DFT results

amorphous Al₂O₃ bearing 7.2 OH groups per square nanometer, intact adsorbed SiMe2(NMe2)2, surface coverage 0.90 nm⁻² by r2SCAN on r2SCAN+rVV10 geometries (remark: one small patch, and a learned potential made the glass; the surface is metastable, as it has a lower form) → vacuum-level shift upon adsorption (vs. the adsorbate-free surface) -1.07 eV
hydroxylated (1̄11) surface of monoclinic HfO₂ with 2.3 terminal and 2.3 bridging OH groups per nm², adsorbed product of the step O-H* + Hf(MeCp)2Me(OMe) → O-Hf(MeCp)2(OMe)* + CH4, surface coverage 0.76 nm⁻² by r2SCAN on r2SCAN+rVV10 geometries (remark: the product may have lower forms) → vacuum-level shift upon adsorption (vs. the adsorbate-free surface) -0.89 eV
α-cristobalite SiO₂(101) slab with single (Q3) silanols at a coverage of 4.9 nm⁻², adsorbed product of the step O-AlMe2* + H2O → O-AlMe(OH)* + CH4 (earlier: AlMe3 monomer binds at O-H and loses Me as CH4), surface coverage 0.61 nm⁻² by r2SCAN on r2SCAN+rVV10 geometries (remark: the product may have lower forms) → vacuum-level shift upon adsorption (vs. the adsorbate-free surface) -0.15 eV
bare Si(100), with buckled dimers (p(2×2)), intact adsorbed MeSH, coverage 0.85 per nm² by r2SCAN on r2SCAN+rVV10 geometries (remark: at best metastable, as a reacted form is lower) → vacuum-level shift upon adsorption (vs. the adsorbate-free surface) -0.68 eV
amorphous InGaZnO4 with 6.9 OH per nm², reacted HCl (split into Cl (on In) and H (on O)), coverage 0.86 per nm² by r2SCAN on r2SCAN+rVV10 geometries (remark: one small patch, and a learned potential made the glass; the surface is metastable, as it has a lower form; other products may be lower) → vacuum-level shift upon adsorption (vs. the adsorbate-free surface) 0.41 eV
β-Si₃N₄(0001) (6.0 NH₂/nm², 6.0 NH/nm²), adsorbed product of the step N-SiCl3* + NH3 → N-SiCl2(NH2)* + HCl (earlier: SiCl4 binds at N-H and loses Cl as HCl), surface coverage 0.67 nm⁻² by r2SCAN on r2SCAN+rVV10 geometries (remark: the product may have lower forms) → vacuum-level shift upon adsorption (vs. the adsorbate-free surface) 0.65 eV